Simulation summary

| Compound | Symmetry | System | Functional | Remark | Result | lab value |
|---|---|---|---|---|---|---|
| rhombohedral Ni2SeTe | R3m | - | PBE+D3(BJ) | - | formation energy -0.23 eV per atom | - |
| 1T-hafnium(IV) sulfide | - | - | optB88-vdW | - | formation energy -1.87 eV per atom | - |
| orthorhombic ZrHf2GeO8 | Pmm2 | - | PBEsol | - | electron effective mass 0.72 electron masses | - |
| Li3AgPd2H4 | Amm2 | - | PET-MAD-S 1.6 (machine-learned potential) | - | shear modulus (Hill average) 25.00 GPa; Young's modulus (Hill average) 64.93 GPa; highest zone-centre vibration of the computed cell 1679 cm⁻¹; energy of mixing from Li2PdH2 and Ag2PdH2 in the I4/mmm structure 0.389 meV/atom; Poisson's ratio (Hill average) 0.298; longitudinal speed of sound in a polycrystal 3.948 km/s | - |
| monoclinic SnPbGe2Si2 | Cm | - | r2SCAN | - | formation energy 0.17 eV per atom | - |
| tetragonal ZrGeSb | P4/nmm | neutral zirconium self-interstitial, 24-atom simulation cell | LDA | - | density of states within about 0.4 eV of the Fermi level 0.300 states/eV per atom | - |
| WMoTe4 | C2/m | sheet, 2 layers | LDA | - | electron affinity 3.95 eV | - |
| cubic intermetallic LiPd2Sn | Fm-3m | iron substituting for palladium, 1-in-16 replacement | PBE | - | density of states within about 0.4 eV of the Fermi level 0.433 states/eV per atom; spin polarisation near the Fermi level -6.00 %; net spin moment of the cell 1.878 μB; largest spin moment on one atom 2.136 μB | - |
| tetragonal CsAs4F13 | I-4 | oxygen substituting for fluorine (site 2 of 4), 1-in-26 replacement | PBEsol | - | net spin moment of the cell 1 μB; largest spin moment on one atom 0.153 μB | - |
| trigonal CdZn3O4 (cadmium zinc oxide) | P3m1 | (11-20) slab, slab thickness = 6.7 Å | PBEsol+D3 | doubtful: it includes the strain energy of another functional's geometry | surface energy 1.25 J/m² | - |
| monoclinic Pb5CdTe6 (lead cadmium telluride) | C2/m | - | MACE-MPA-0 (machine-learned potential) | - | volume 34.2 Å³ per atom | - |
| NiCuZn2 | P4/mmm | (110) surface, 7.7 Å film | PBE | - | surface energy 1.35 J/m² | - |
| Cd3ZnS4 | P-43m | In substituting for Cd, 1 in 12 | PBE+D3(BJ) | doubtful: it includes the strain energy of another functional's geometry | substitution energy 1.05 eV | - |
| orthorhombic HfTi2GeO8 | Cmm2 | neutral titanium vacancy (site 2 of 2), 24-atom simulation cell | TPSS | doubtful: the moment doesn't fit the electron count, so bands are partly filled on this k-mesh | net spin moment of the cell 2.394 μB; largest spin moment on one atom 0.247 μB | - |
| tetragonal BaSrSb6 (barium strontium antimonide) | P4/mmm | - | MACE-MPA-0 (machine-learned potential) | - | highest zone-centre vibration of the computed cell 112.9 cm⁻¹ | - |
| Bi2Sb2SeTe5 | Pm | sheet, 2 layers | HSE06 | - | calculated smallest direct gap 0.746 eV | - |
| hexagonal intermetallic ScCd3 | P63/mmc | neutral cadmium vacancy, supercell size: 24 atoms, chemical potential limit: Cd-rich | r2SCAN | - | formation energy 1.22 eV | - |
| AlN | F-43m | (110) surface, 18.5 Å film | LDA | - | ionization energy 5.90 eV | AlN (P63mc): ionisation energy 9.5 eV (air-exposed epitaxial film, unchanged after sputter and anneal, synchrotron ARUPS) |
| orthorhombic HfTi3O8 (hafnium titanium oxide) | Cmmm | vanadium substituting for titanium (site 1 of 2), 1-in-6 replacement | PBEsol+U | - | calculated gap between filled and empty levels 1.288 eV | - |
| Rh | - | (110) film, about 13 Å thick, with Ag for the outermost Rh | revPBE | - | density of states within about 0.2 eV of the Fermi level 1.139 states/eV per atom | - |
| CdZnSeTe | P3m1 | (11-20) surface, 6.4 Å film | HSE06@PBE | - | calculated smallest direct gap 2.671 eV | - |
| orthorhombic TiIrO4 (titanium iridium oxide) | Cmmm | chlorine substituting for oxygen (next to 1 Ir and 2 Ti), 1-in-16 replacement | PBE | - | lattice constant a 6.627 Å; lattice constant b 6.445 Å; lattice constant c 3.140 Å; mean distance from the doped site to its 3 nearest neighbours 2.364 Å; change in volume per atom 3.356 % | - |
| rhombohedral GaP (gallium monophosphide) | R-3m | (0001) slab, slab thickness = 19.3 Å | PBE | - | work function 4.56 eV | GaP (F-43m): work function 4.8 eV |
| trigonal MnTiP2 (manganese titanium phosphide) | P-3m1 | selenium substituting for phosphorus, doped with 25% selenium | PBE | - | lattice constant a 3.430 Å; lattice constant c 5.945 Å; mean distance from the doped site to its 6 nearest neighbours 2.586 Å; change in volume per atom 5.027 % | - |